DFT results

[HSE06 hybrid DFT] LiIn2SbTe2 [I-4m2]: calculated band gap E_g = 1.1 eV
[r2SCAN+rVV10] Cd4ZnS5 [P3m1]: incompressibility = 65 GPa
[HSE06+D3] GaSiAsSe [P-6m2]: calculated band gap E_g = 1.0 eV
[HSE06+D3] BaIn2SiSe2S4 [Fdd2]: magnetization M = 0.0 μ_B/atom
[r2SCAN meta-GGA] ZnTa2O6 [P4_2/mnm]: self-trapping energy of the hole polaron = 0.40 eV, position of the hole polaron level relative to the valence band edge = 1.66 eV
[r2SCAN meta-GGA] Na2Nd2Cu(BO3)3 [Ima2]: formation energy per atom = -2.7 eV atom⁻¹
[r2SCAN meta-GGA] CoNiSn3 [Pnma], (100) slab: energy of adsorption of NH3 (r²SCAN meta-GGA) = -0.37 eV
[DD-RSH-CAM with spin-orbit coupling] GaGeS2 [P-3m1]: calculated E_g^dir − E_g (DD-RSH-CAM) = 0.42 eV